First-principles data

crystal	case	theory	remark	result
indium diffusion along the Σ5 (210)[001] symmetric tilt grain boundary in fcc iridium	-	PBEsol	the same calculation in r2SCAN missed its lab check	substitutional indium energy relative to the most stable indium state there 0.00 eV; ΔE(In_Ir–V_Ir) vs. the lowest-energy In configuration there 0.43 eV; E(In interstitial or interstitialcy) − E(most stable In state there) 1.92 eV
in-plane In diffusion at the Cu(111)/TiN(111) coincidence interface (N-terminated TiN)	4:3 surface unit cells, twist angle 30°, in-plane strain in TiN of -2.4% and -2.4%	r2SCAN	this method missed its lab check; an idealized interface	substitutional indium energy relative to the most stable indium state there 0.05 eV; ΔE(In_Cu–V_Cu) vs. the lowest-energy In configuration there 0.00 eV